Calculated properties

CrN2Nb (R-3m), pressurized to 20 GPa
functional: r²SCAN
remark: doubtful: it relaxed to a cell whose proportions differ from the given one's by over 8%
magnetic moment per atom: 0.57 μB/atom

lanthanum yttrium oxide (P-3m1), under biaxial strain of -0.5% in the (10-10) plane
functional: MACE-MPA-0 (machine-learned potential)
remark: without LO-TO splitting
highest optical phonon frequency at Γ: 555 1/cm

NbMoV2Se8 (Pmmm)
functional: GGA-PBE
theoretical density: 5.838 g cm⁻³
mean NN distance: 2.484 Å
unit cell dimension a: 3.408 Å
b-axis lattice constant: 8.745 Å
lattice constant c: 8.803 Å
mean distance d_avg of the 3 nearest atoms from the Se site: 2.518 Å

AlGa2InS6 (Cm)
functional: GGA-PBEsol
V/N: 19.9 Å³/atom

CaCu5 (P6/mmm), +1.5% biaxial (0001) strain at constant perpendicular cell length
functional: PET-OMAD-S (machine-learned potential)
elastic strain energy: 4.074 meV per atom
direction-averaged in-plane stress σip (positive for tension): 2.907 GPa

CuLaO3Rb (Imm2)
functional: GGA-PBEsol
V/N: 15.2 Å³/atom

BaO2SeSn (P4/mmm)
functional: MACE-MPA-0 (machine-learned potential)
V/N: 20.6 Å³/atom

C3GePb4 (P-4m2)
functional: PET-OMat-S (machine-learned potential)
V/N: 22.4 Å³/atom

In2GaBAs4 (I-4)
functional: GGA-PBEsol
theoretical density: 5.661 g cm⁻³
mean NN distance: 2.281 Å
unit cell dimension a: 5.689 Å
lattice constant c: 11.05 Å
mean distance d_avg of the 4 nearest atoms from the B site: 2.104 Å

L10 NiPd (P4/mmm), P4/mmm order with 67% unlike pairs
functional: DFT-LDA
density of states within about 0.4 eV of the Fermi energy: 1.589 states/eV per atom
degree of spin polarisation around EF: -48.39 %
largest local spin magnetic moment μ_spin: 0.716 μ_B

AsMg2RbSe (I-4m2), under biaxial strain of -1% in the (001) plane
functional: PET-OMAD-S+D3(BJ) (machine-learned potential)
lowest ω_opt(Γ) (< 0 if imaginary): 23.76 1/cm

Co2PSbZr2 (R3m)
functional: GGA-PBE
V/N: 17.2 Å³/atom

MnPd (P63/mmc)
functional: GGA-PBE
remark: not the ground state
Drude ħω_p (c-axis component): 6.037 eV
ρ × λ (directional average): 8.911 10⁻¹⁶ Ω m²
ρλ perpendicular to the c-axis: 9.959 10⁻¹⁶ Ω m²
ρ0 × λ (∥ c): 7.362 10⁻¹⁶ Ω m²

As4Cu7Mn (Amm2)
functional: SevenNet-l3i5 (machine-learned potential)
B0: 97 GPa

fluorite-type zirconium dihydride
functional: MACE-MPA-0 (machine-learned potential)
remark: doubtful: the cell is unstable against strain in DFT
Hill shear modulus: 40.75 GPa
Young's modulus E in the Hill approximation: 112.5 GPa
elastic constant C11: 179.8 GPa
elastic constant C12: 145.2 GPa
elastic constant C44: 71.50 GPa
Poisson's ratio (Voigt–Reuss–Hill average): 0.380

F7Fe2LiNa (Imma)
functional: r²SCAN
largest local spin magnetic moment μ_spin: 4.160 μ_B